low-density amorphous InGaZnO4 (5.53 g/cm³), O atom (neighbours Ga at 1.86 Å (which has 4 O), In at 2.20 Å (6 O), In at 2.22 Å (5 O), In at 2.29 Å (5 O)), quenched, defect-free, sample ID 1, 1 eV broadening applied, energy calibrant: measured ZnO peak / r2SCAN with a full core hole (remark: not checked against measurements; a learned potential made the glass) / O K-edge absorption cross section at the 1st of 3 peaks 1.05 Mb / O K-edge XAS peak cross-section (peak 2 of 3) 0.69 Mb / σ_peak (O K-edge XAS, peak 3 of 3) 0.81 Mb
α-cristobalite SiO2(101) with 4.9 single silanols per nm², etch step (*NH)(*O)2SiF + HF(g) + H2O(g) → (*O)2SiF2···*NH2 + H2O(g) (HF adding across the Si-N back bond, with H2O as the proton's relay; NH in place of one of the site's O neighbours), 1.63 nm² cell / transition-state theory on rev-vdW-DF2//r2SCAN+rVV10 (remark: r2SCAN+rVV10 missed its lab check on barriers) / log10 of the rate coefficient in s⁻¹ for crossing the activation barrier from the adsorbed state, 25 °C -3.6 / log10 of the rate coefficient in s⁻¹ for crossing the activation barrier from the adsorbed state, 250 °C 2.8 / log10 of the rate coefficient in s⁻¹ for crossing the activation barrier from the adsorbed state, 600 °C 6.2